Simulation summary

According to HSE06@PBE, a sheet of WRe2S3Se3 (+1% equibiaxial in-plane strain) has a calculated Eg^dir of 1.038 eV.

According to DFT-PBEsol, V2Se5 (I4/mmm, No. 139) has a unit-cell parameter a of 6.387 Å, a cell parameter along the c axis of 11.48 Å, a ρ of 3.523 g/cm³, an average nearest-neighbor distance of 2.303 Å, a shortest Se–neighbor distance in the first coordination shell of 2.252 Å and a maximum first-shell bond length around selenium of 2.341 Å.